Simulation summary

HISS predicts that V_O in low-density a-InGaZnO4 (5.24 g/cm³) (168-atom model no. 3) (remark: a learned potential made the glass; not checked against measurements; corrected for the glass's own relaxation) has a long-range Em from the lowest-energy site in the +2 charge state of 1.97 eV.